Simulation summary

| Crystal | Space group | Case | Method | Remark | Result |
|---|---|---|---|---|---|
| Si30C10O55H30 supercell representing OSG (SiCOH) with 1 terminal methyl per 3 Si | - | reaction Si-O + H2 → Si-H + H-O of one molecule with one Si-O bond, single reaction site picked for a low TS: breaking bond 1.63 Å, first shell of attacked Si 4 O, first shell of leaving O 2 Si, angle at leaving atom 126° | rev-vdW-DF2 on r²SCAN+rVV10 geometries | barely checked against measurements; the glass is a bond-switching model; probably about 0.2 eV too low, to judge by coupled cluster on molecules | transition state energy E_TS (referenced to the free gas and pristine glass) 2.13 eV; barrier to reaction from the molecule's energetically most favourable state beside the bond 2.25 eV |
| O-deficient, Ni-doped monoclinic ZrO2 (P21/c), 9.38% of cation sites holding Ni and 4.69% of O sites empty for charge neutrality | - | zero pressure, one Zr29Ni3O61 SQS | hybrid DFT (HSE06) | not checked against measurements | minimum pseudocubic lattice parameter 5.155 angstrom; intermediate axis length of the pseudocubic unit cell 5.164 angstrom; max(a_pc, b_pc, c_pc) 5.310 angstrom |
| Si dangling bond (backed by three N) near the interface of SiO2 on Si3N4 | - | 2.0 Å into the amorphous Si3N4 from interface 1, total charge 0, reaction: Si-H → bare Si + H on a nearby anion | r²SCAN + transition-state theory with a kT/h prefactor | one path at one site in one model; not checked against measurements | decadic logarithm of the forward rate constant in 1/s, corrected for zero-point energy, at 125 °C -28.1; decadic logarithm of the forward rate constant in 1/s, corrected for zero-point energy, at 400 °C -11.1 |
| amorphous hydrogenated silicon carbonitride (a-SiCN:H) containing 21 at.% hydrogen (Si46N32C26H28 model) | - | one Kr atom, transition state at the bottleneck of one simulation cell, in a ring of 11 Si, 5 C and 6 N atoms, centered 1.73 Å from the nearest atom of the unperturbed glass, shortest contact Kr–H 2.34 Å | r²SCAN+rVV10 | the glass is a bond-switching model | Bader effective charge of krypton 0.00 e; maximum atomic displacement of the glass 0.84 angstrom; E_strain (glass) 0.68 eV |
| F_O defect in a-In-Ga-Zn-O with a cation ratio of In:Ga:Zn = 1:3:2 | - | O site, pre-defect bonds 1.82/1.83 Å to Ga and 1.99 Å to Zn, E_F = E_C, vs. ½F2 and ½O2 | HSE06 (relaxed in HSE06) | a learned potential made the glass; not checked against measurements; one site in one model; the ion has left its site, so it's more like an interstitial near a neutral vacancy | defect formation energy, q = -1 0.52 eV |
| atomic H adsorbed on Mo(110) precovered with 11.4 H per nm² | - | 1.75 nm² cell | rev-vdW-DF2 | this method missed its lab check on clean surfaces; the clean surface's cell may differ in width | weakening of adsorption relative to the clean surface (positive if weaker) -0.02 eV |
| gas-phase DEA channel GeH(OH) + e⁻ → GeH + OH⁻ | - | - | B2GP-PLYP-D3(BJ)//ωB97X-D3(BJ) | not checked against measurements | thermochemical onset at 0 K 2.54 eV |
| gaseous 1,1-dimethylhydrazine (Me2NNH2) | - | N atom (bonded to 2 H and N), isolated molecule | r²SCAN ΔSCF on r²SCAN+rVV10 geometries | - | binding energy E_b of the nitrogen 1s level with respect to the vacuum level on a scale anchored to one measured peak 405.51 eV; N 1s BE shift from N with 3 bonded H neighbors in NH3 vapor -0.01 eV; initial-state part of BE(N 1s) − BE(1s of N bonded to 3 H in NH3 gas) 0.79 eV; screening contribution to the N 1s binding energy shift with respect to N bound to 3 H atoms in gaseous NH3 -0.80 eV |
| aqueous cleavage of the Si-O bond of Si(OH)2-O in the ring Si(OH)2O(Si(OH)2O)3 (a cluster model of SiO2) by F⁻ | - | plus 3 explicit H2O, etchant conc. 1 M, proceeding associatively | ωB97M-V/C-PCM//B3LYP-D4 | this method missed its lab check | Gibbs energy change ΔG for forming the prereaction complex from the separated reactants at 25 °C -26.1 kJ mol⁻¹; free energy of the Si–F bond-forming transition state TS1 relative to the isolated reactants at 25 °C 5.8 kJ mol⁻¹; ΔG of the adduct intermediate with respect to the separate reactants at 25 °C -9.5 kJ mol⁻¹; Gibbs free energy of TS2 (Si–O bond cleavage) relative to the separated reactants at 25 °C 25.3 kJ mol⁻¹; Gibbs energy ΔG of the post-reactive complex relative to the reactants at infinite separation (25 °C) -5.3 kJ mol⁻¹ |
| polar orthorhombic (Pca21) HfO2 with La on 6.25% of the cation sites and compensating vacancies on 1.56% of the O sites | - | (111) film at -2% biaxial strain, one quasi-random Hf30La2O63 cell | DFT-LDA | not checked against measurements | mean strain-clamped static permittivity, electronic plus ionic 21.4; ε_zz^S (static, z along the film normal) 22.8; orientationally averaged ε_∞ 5.15; ε_a at fixed strain (static, long axis) 19.3; clamped static relative permittivity along b 22.6; low-frequency dielectric constant along [001], the polar axis, at constant strain 22.3 |
| HZO | Pc | Si_i, atomically ordered alloy, minimum-energy site along the migration pathway | DFT (PBEsol) | a rival form or path lies close; not checked against measurements | lowest principal elastic dipole moment at charge +4 and E_F = E_v (positive sign: defect expands the lattice) 9.2 eV; second-largest principal value of the elastic dipole tensor P_ij at q = +4 with the Fermi level at the valence band edge (positive sign for expansion) 16.8 eV; largest principal value of the elastic dipole tensor in charge state +4 with the Fermi level at the VBM (positive for lattice expansion) 39.5 eV |
| 4H-silicon carbide | P6_3mc | Sr_C, substitutional 2a site bonded to 4 Si, mean bond length at the site 1.89 Å, atoms exchanged with the pure elemental phases | hybrid DFT (HSE06) | not checked against measurements | defect formation energy ΔH_D,q (q = +4, E_F = E_V) 5.69 eV; defect formation energy ΔH_D,q (q = +3, E_F = E_V) 6.28 eV; defect formation energy ΔH_D,q (q = -1, E_F = E_V) 15.12 eV |
| amorphous InGaZnO4 cooled from the melt at 270 K/ps | - | O atom (bonded to 1 In and 2 Ga; to 2 In and 2 Ga without the defect; 3.79 Å from the defect) at interstitial H (charge -1; as a hydroxyl; nearest metals Ga at 2.2 Å, In at 2.6 Å, In at 2.6 Å, Zn at 2.9 Å and In at 3.4 Å) | LAK on r²SCAN geometries | such values missed their lab check; a learned potential made the glass; it may ionize in a larger cell; metals trap two of the electrons, and in HSE06 such forms are almost never as stable as charge +1 | ¹⁷O quadrupole coupling constant (C_Q) 4.49 MHz |
| O⁺ fragment ion production via e⁻ + Ta(O)H → TaH + O⁺ + 2e⁻ in the gas phase | - | - | r²SCAN-D4//ωB97X-D3(BJ) | not checked against measurements; includes a large, rough spin-orbit shift; a ground state's spin is unsure | thermochemical onset at 0 K 21.97 eV |
| amorphous multicomponent oxide with In, Ga and Zn cations in a mole ratio of 4:1:1 | - | O atom (bonded to 3 In; to 4 In without the defect; 3.24 Å from the defect) at an O vacancy holding one H (charge -1; as H on metal; the missing O was bonded to 2 In and 1 Ga; nearest metals In at 1.7 Å, In at 1.8 Å, In at 2.1 Å, In at 3.0 Å and In at 3.6 Å) | LAK on r²SCAN geometries | such values missed their lab check; a learned potential made the glass; it may ionize in a larger cell; metals trap two of the electrons, and in HSE06 such forms are almost never as stable as charge +1 | ¹⁷O quadrupole coupling constant (C_Q) 4.12 MHz |
| the gas-phase addition OsO4 + NH3 → OsO3(NH2)(OH) | - | - | PW6B95-D3(BJ)//ωB97X-D3(BJ) | not checked against measurements | Δ_rH(298 K) 73.6 kJ mol⁻¹ |
| gas-phase silyl group transfer between InCl3 and SiHCl3 producing In(SiCl3)Cl2 and HCl | - | - | transition-state theory with Eckart tunneling on ωB97M-V//ωB97X-D3(BJ) | not checked against measurements | log10(k_∞/k_coll) at 100 °C -26.3; log10(k_∞/k_coll) at 200 °C -21.9; log10(k_∞/k_coll) at 300 °C -19.0; log10(k_∞/k_coll) at 400 °C -17.0 |
| YCI | C2/m | crystal structure from r2SCAN, cell edges b, a, c in order of increasing length | DFT (r2SCAN) | without dispersion, so weakly bound layers or chains may lie too far apart | v_F (Fermi-surface average) 5.53 ×10⁵ m/s |
| the reaction CHNC(CH3)NC* → CH3C(N)NC* + CH* on Al/Co-terminated CoAl(110) | - | - | harmonic transition-state theory on r²SCAN+rVV10//rev-vdW-DF2 | the same calculation in rev-vdW-DF2 missed its lab check on barriers; the slab's lower magnetic state isn't used | log10 of the forward rate constant in s⁻¹ at 200 °C 2.3; log10 of the forward rate constant in s⁻¹ at 300 °C 4.1; log10 of the forward rate constant in s⁻¹ at 400 °C 5.4 |
| rock-salt TiN | Fm-3m | F on N's site next to a vacancy of N, in the lowest form on its migration path | DFT (r2SCAN) | a rival form or path lies close; not checked against measurements | lowest eigenvalue of the elastic dipole tensor (positive for lattice expansion) 5.4 eV; P_2, elastic dipole tensor eigenvalue with P_1 ≤ P_2 ≤ P_3 (positive for expansion) 7.3 eV; highest principal component of the elastic dipole tensor, P_max (positive for expansion of the host) 7.9 eV |
| amorphous InGaO_x (In/Ga = 1/1) | - | O atom (of a hydroxyl; neighbours Ga at 1.88 Å (which has 4 O), Ga at 2.12 Å (5 O), In at 2.39 Å (6 O); H at 0.999 Å; 1.0 Å from the defect) at interstitial H (charge +1; as a hydroxyl; nearest metals Ga at 2.3 Å, Ga at 2.3 Å, Ga at 2.5 Å, Ga at 2.9 Å and In at 3.2 Å), 1 eV broadening applied, energy calibrant: measured ZnO peak | r²SCAN with half a core hole | not checked against measurements; a learned potential made the glass | O K-edge σ_abs at peak 1 of 3 0.66 Mb; O K-edge absorption cross section at the 2nd of 3 peaks 0.97 Mb; absolute height of the 3rd of 3 oxygen K-edge absorption peaks 1.38 Mb |
| PF2 on Ru(0001) | - | - | r²SCAN+rVV10//rev-vdW-DF2 | the same calculation in rev-vdW-DF2 missed its lab check | formation energy taking HF(g), PH3(g) and H2(g) as reference states -3.18 eV |
| a-SiO2 with CH3 bonded to surface Si at 4.1 groups/nm² | - | Si atom (in a molecule with no bond to the surface; bonded to 3 O and C) of intact adsorbed SiPh(OMe)3, areal coverage of 0.69 per square nanometer | r²SCAN ΔSCF on r²SCAN+rVV10 geometries | its lab check passed, but had no case like this; one small patch, and a learned potential made the glass | Si 2p3/2 XPS peak position on a binding-energy scale zeroed at the adsorbate-free surface's vacuum level and calibrated with one measured line 106.43 eV; Si 2p3/2 relative binding energy (substrate line set to zero) -1.66 eV; initial-state component of the Si 2p3/2 binding energy shift with respect to the substrate line -1.50 eV; final-state contribution to the Si 2p3/2 core-level shift relative to the substrate peak -0.16 eV |
| conversion of H2O and Ge(OH)(GeH3)2(SiH3) to Ge(OH)2(GeH3)2 and SiH4 in an aqueous medium | - | un-ionized molecules at 1 M in pure water, without explicit solvation | ωB97M-V/SMD//B3LYP-D4 | checked against only a few measurements | G(products) − G(reactants) at 25 °C -29.4 kJ mol⁻¹; change in electronic energy on reaction -11.5 kJ mol⁻¹ |
| SiMeCl3 adsorbed on bare C54-TiSi2(001) | - | coverage 0.64 per nm², intact | r²SCAN+rVV10 | the thin slab distorts; the surface is metastable, as it has a lower form; at best metastable, as a reacted form is lower in r2SCAN+rVV10 | E_def(surface) 0.06 eV; distortion energy of the adsorbate, E_dist,ads 0.08 eV; interaction energy of the deformed adsorbate and surface -0.96 eV; non-local dispersion part of the adsorption energy -0.41 eV |
| Y-substituted wurtzite GaN (33.3% cation-site substitution) | - | (0001) thin film under +3% biaxial strain, one quasirandom Ga32Y16N48 supercell | DFT-LDA | not checked against measurements | static dielectric constant perpendicular to c at fixed strain 12.85; static dielectric tensor component ε_33 at fixed strain 17.39 |
| glassy Ga2O3 | - | O atom (bonded to 3 Ga; 3.53 Å from the defect) at interstitial H (charge -1; as a hydroxyl; nearest metals Ga at 2.4 Å, Ga at 2.7 Å, Ga at 2.8 Å, Ga at 2.9 Å and Ga at 3.1 Å) | HSE06 on r²SCAN geometries | such values missed their lab check; a learned potential made the glass; metals trap two of the electrons, and in HSE06 such forms are almost never as stable as charge +1; the sign means little, as η is near 1 | ¹⁷O quadrupole coupling constant (C_Q) 4.72 MHz |
| copper | Fm-3m | Rh_Cu-C_i pair, supercell with 108 lattice sites | PBEsol on rescaled r²SCAN geometries | not checked against measurements | binding energy of the lowest-energy configuration found (positive = attractive) 0.534 eV |
| gaseous SO2F2 | - | name: sulfuryl fluoride | ωB97M-V//ωB97X-D3(BJ) | - | adiabatic electron affinity (EA_a) 1.24 eV |
| the reaction MoCl* + H* → Mo* + HCl* on Si-terminated tetragonal MoSi2(112) | - | - | harmonic transition-state theory on rev-vdW-DF2 | this method missed its lab check on barriers; no saddle was found on the path | log10 of the site-normalized forward rate constant in s⁻¹ at unit coverages, 200 °C -11.2; log10 of the site-normalized forward rate constant in s⁻¹ at unit coverages, 300 °C -6.7; log10 of the site-normalized forward rate constant in s⁻¹ at unit coverages, 400 °C -3.5; log10 of the reverse reaction rate per site in s⁻¹ at unit coverages and 300 °C 13.1 |
| Co(PF3)4* on Co/Si-terminated CoSi(100) with Si* preadsorbed at 12.8 nm⁻² | - | slab cell with a surface area of 1.56 nm² | rev-vdW-DF2 | this method missed its lab check on clean surfaces | formation energy ΔE_f with respect to solid cobalt and gaseous HF, PH3 and H2 -8.78 eV |
| RuAl(110) / cubic 3C-SiC(111) (Si-terminated) coincidence interface containing interstitial H | - | one solute per 1.64 nm² of interface, lattice-matched at 13:20 surface cells with a 16.1° twist, mismatch strain of 0.8% and -1.3% taken up by SiC | RPBE | the same calculation in r2SCAN missed its lab check; an idealized interface, with no sites tried inside the SiC | ΔW_sep per solute atom (Rice-Wang), solute on the RuAl fracture surface, negative for embrittlement -0.37 eV |